First-principles data

| compound | system | functional | remark | ⁷¹Ga C_Q [MHz] | EFG asymmetry parameter η |
|---|---|---|---|---|---|
| non-crystalline InGaZnO$_{4}$ formed by cooling at 3 kelvin per picosecond | Ga atom (neighbours O at 1.80, 1.81 and 1.86 Å; H at 1.67 Å; nearest metal Zn at 3.05 Å; 1.67 Å from the defect) at an O vacancy holding two H (charge +2; as one H on metal and a hydroxyl; the missing O was bonded to 2 In, 1 Ga and 1 Zn; nearest metals Ga at 1.9 Å, Zn at 2.1 Å, In at 2.3 Å, In at 2.5 Å and Zn at 3.3 Å) | LAK on r2SCAN geometries | such values missed their lab check; a learned potential made the glass; the sign means little, as η is near 1 | 14.2 | 0.94 |